First-principles data

Si dangling bond backed by three Si atoms near the interface of SiO2 on Si0.75Ge0.25(001) under strain to Si, 0.8 Å into the Si0.75Ge0.25 from interface 2, total charge 0, reaction: Si• + NH3 → Si-NH2 + H / r²SCAN+rVV10 (remark: one path at one site in one model; the bonds that change differ from those named; the released atom ends up bonded, not free; not checked against measurements) / energy of the transition state with respect to the neutral dangling bond plus free NH3: 0.92 eV
SiO2/Si(110) interface, Si dangling bond (backed by three Si, a centre of the Pb family) near the interface, 0.9 Å into the Si from interface 1, total charge 0, reaction: Si• + NH3 → Si-NH2 + H / LC-ωPBE (remark: one path at one site in one model; the released atom ends up bonded, not free; an end point may not be fully relaxed; more than one step, with one saddle converged; not checked against measurements) / energy of the transition state with respect to the neutral dangling bond plus free NH3: 1.34 eV
threefold-coordinated C atom on a top-layer Si site (three C neighbors, one dangling bond) near the polar 4H-SiC/SiO2 interface in model 4, 0.9 Å into the 4H-SiC from interface 1, the Si face, (0001), of 4H-SiC against SiO2, total charge 0, reaction: among the atoms of C• + NH3, a step that breaks Si-N and forms C-N / r²SCAN (remark: one path at one site in one model; a more direct path may be much lower; not checked against measurements) / energy of the transition state with respect to the neutral dangling bond plus free NH3: 0.91 eV